Calculated properties

gaseous RuH2(CO)3 (name: tricarbonyldihydridoruthenium) was studied in binary-encounter-Bethe (BEB) theory on G0W0 levels//ωB97X-D3(BJ) (remark: not checked against measurements), where its 70 eV total electron ionisation (EI) cross-section equals 15.6 Å², its 100 eV total electron ionisation (EI) cross-section equals 15.6 Å², its 200 eV total electron ionisation (EI) cross-section equals 13.1 Å², its 500 eV total electron ionisation (EI) cross-section equals 8.03 Å² and its 1000 eV total electron ionisation (EI) cross-section equals 4.96 Å².
An iron-on-lanthanum substitution (Fe_La) in A-type lanthanum(III) oxide (charge +1, spin 3, about Cs symmetry, nucleus: O with 1 Fe at 1.90 Å and 3 La at 2.49 to 2.67 Å, 1.9 Å from the atom with the most spin, mean of 2 alike) was studied in r2SCAN on HSE06 geometries (remark: the sign means little, as η is near 1), where its ¹⁷O quadrupole coupling constant equals -1.51 MHz.
the gas-phase formation of B(CH3)2(SCH3) and CH4 from B(CH3)3 and CH3SH by protonolysis was studied in ωB97X-D3(BJ), where its d(B-C) for the reacting bond of reactant 1 equals 1.58 Å, its Mayer's bond order for the reacting boron-carbon bond in the first-listed reactant equals 1.19, its Hirshfeld stockholder charge of the first reactant's boron atom equals 0.20 e, its H–S bond length (reacting bond, second reactant) equals 1.34 Å and its Mayer bond order of the reacting H-S bond in the second reactant equals 0.98.
The etch step (*N)SiF3 + HF(g) + NH3(g) → *NH + NH3(g) + SiF4(g) (HF breaking the last Si-N back bond, with NH3 as the proton's relay; once the site has reacted with 2 HF) on NH2/NH-terminated a-Si3N4 (4.3 NH2 nm⁻², 4.3 NH nm⁻²) (four-coordinate Si site, Si-F = 1.57/1.58/1.59 Å and Si-N = 1.68 Å in the initial state, 1.68 Å bond dissociates, 1.16 nm² periodic cell) was studied in transition-state theory on RPBE//r2SCAN+rVV10 (remark: r2SCAN+rVV10 missed its lab check on barriers; a higher saddle may lie on the way; a lower path may exist; its edge-sharing tetrahedra may be unusually reactive; one patch of a glass that a learned potential made; one site of one small amorphous model; the reference surface relaxed to a lower form; the surface is metastable, as it has a lower form), where its log10 of the forward rate constant (s⁻¹) at 25 °C, starting from the adsorbed reactant equals -36.2, its log10 of the forward rate constant (s⁻¹) at 250 °C, starting from the adsorbed reactant equals -15.6 and its log10 of the forward rate constant (s⁻¹) at 600 °C, starting from the adsorbed reactant equals -4.6.
SiGe (F-43m) with S on 6.25% of the Si sites (1.5×10²¹ cm⁻³) (ordered alloy, periodic array of neutral dopants, at the undoped r2SCAN lattice, site symmetry -43m, no spin-orbit coupling) was studied in HSE06 on r2SCAN geometries (remark: not checked against measurements; another form is close in energy, and other methods may prefer it; its carriers are neither clearly free nor bound), where its dopant-induced VB edge shift (host-core reference) equals -0.200 eV, its remaining spectral weight at the top of the valence band equals 91 % and its VBM weight on S equals 3.1 %.
The etch step CCl4(g) → CCl3 (near the surface, with no covalent bond to it) + Cl (on 2 Zr), where the CCl3 is held as a cation (CCl4 breaking its C-Cl bond) on bare monoclinic ZrO2(001) (1.07 nm² cell) was studied in r2SCAN+rVV10 (remark: not checked against measurements; the surface is metastable, as it has a lower form), where its E_ads before reaction (negative = bound) equals -0.64 eV and its energy change from the separated reactants to the product equals -0.09 eV.
The reaction H2(g) + CH3* → H* + CH4(g) (exchange with a surface group; the molecule's H atom bonds to the surface group's C atom, and the rest of the molecule stays on the surface) at a surface Ga atom on otherwise clean GaP(110) surface (with H bonded to a neighboring P, cell area 1.25 nm²) was studied in r2SCAN+rVV10 (remark: its k-points omit Γ, so the gap may be too wide), where its calculated thin-slab band gap including surface states before the reaction equals 1.90 eV, its calculated thin-slab band gap including surface states at the transition state equals 1.97 eV and its calculated final-state band gap Eg of the thin slab (with surface states, without any gas-phase product) equals 1.94 eV.
Within HSE06+D3(BJ), an O dangling bond (backed by two Hf) with F in place of the O near the interface of amorphous HfO2 on monolayer WSe2 (1.0 angstroms inside the HfO2 (amorphous) from interface 2) (remark: one site in one model; not checked against measurements) is found to have a passivation reaction energy (negative if exothermic) exchanging atoms with F2 molecules and O2 molecules (Fermi level at mid-gap of monolayer WSe2) of -1.45 eV.